Simulation summary

the Si-N bond-breaking reaction in wet etching of silicon nitride by aqueous F⁻ (cluster model Si(NH2)2(OH)-NHSiH3) (4 further explicit waters, etchant at 1 mol/L, associative path) was studied in r2SCAN-D4/SMD//B3LYP-D4 (remark: this method missed its lab check; in ωB97M-V/SMD it lies below a neighboring minimum, so is no barrier from that side), where its Gibbs energy of the third transition state relative to the separated reactants (Si-N breaks and H transfer, 25 °C) equals 42.4 kJ/mol.